Calculated properties

- Na4Ge2Se5 [#2]: r2SCAN+rVV10 conduction-band density-of-states effective mass 1.1 m0, conduction-band effective DOS at 300 K 2.8e+19 cm⁻³, energy offset of the second conduction band from the first 0.57 eV, effective mass of a hole (m*h) 3.2 m0, hole DOS mass mdh 6.6 m0, effective valence band density of states (300 K) 4.3e+20 cm⁻³